Calculated properties

gas-phase reaction Zr(NMe2)3(OSiH3) → Zr(NMe2)2(OSiH3) + NMe2 / a collision-limit estimate on r²SCAN-D4//PBE0-D3(BJ) (remark: not checked against measurements) / upper bound on log10(k∞/s⁻¹) at 200 °C -17.8 / upper bound on log10(k∞/s⁻¹) at 300 °C -11.2 / upper bound on log10(k∞/s⁻¹) at 400 °C -6.6
the gas-phase reaction HfCl3 → HfCl2 + Cl / a collision-limit estimate on r²SCAN-D4//PBE0-D3(BJ) (remark: not checked against measurements) / upper bound on log10(k∞/s⁻¹) at 200 °C -41.5 / upper bound on log10(k∞/s⁻¹) at 300 °C -31.4 / upper bound on log10(k∞/s⁻¹) at 400 °C -24.3
the gas-phase reaction MoF5(NH2) → MoF5 + NH2 / a collision-limit estimate on ωB97M-V//PBE0-D3(BJ) (remark: not checked against measurements) / upper bound on log10(k∞/s⁻¹) at 200 °C -3.0 / upper bound on log10(k∞/s⁻¹) at 300 °C 0.8 / upper bound on log10(k∞/s⁻¹) at 400 °C 3.5
gas-phase reaction Ni(CO)3 → Ni(CO)2 + CO / a collision-limit estimate on ωB97M(2)//PBE0-D3(BJ) (remark: not checked against measurements) / upper bound on log10(k∞/s⁻¹) at 200 °C -0.4 / upper bound on log10(k∞/s⁻¹) at 300 °C 2.8 / upper bound on log10(k∞/s⁻¹) at 400 °C 5.0
the gas-phase reaction InEt → In + Et / a collision-limit estimate on ωB97M-V//PBE0-D3(BJ) (remark: not checked against measurements; spin-orbit coupling is treated only roughly) / upper bound on log10(k∞/s⁻¹) at 200 °C -4.5 / upper bound on log10(k∞/s⁻¹) at 300 °C -0.9 / upper bound on log10(k∞/s⁻¹) at 400 °C 1.7
gas-phase reaction SiCl3 → SiCl2 + Cl / a collision-limit estimate on ωB97M-V//PBE0-D3(BJ) (remark: not checked against measurements) / upper bound on log10(k∞/s⁻¹) at 200 °C -12.8 / upper bound on log10(k∞/s⁻¹) at 300 °C -7.7 / upper bound on log10(k∞/s⁻¹) at 400 °C -4.1
gas-phase reaction SnH2(OMe2) → SnH2 + Me2O / a collision-limit estimate on r²SCAN-D4//PBE0-D3(BJ) (remark: not checked against measurements) / upper bound on log10(k∞/s⁻¹) at 200 °C 9.1 / upper bound on log10(k∞/s⁻¹) at 300 °C 10.4 / upper bound on log10(k∞/s⁻¹) at 400 °C 11.3
the gas-phase reaction MgBr2 → MgBr + Br / a collision-limit estimate on ωB97M(2)//PBE0-D3(BJ) (remark: not checked against measurements) / upper bound on log10(k∞/s⁻¹) at 200 °C -26.4 / upper bound on log10(k∞/s⁻¹) at 300 °C -18.9 / upper bound on log10(k∞/s⁻¹) at 400 °C -13.6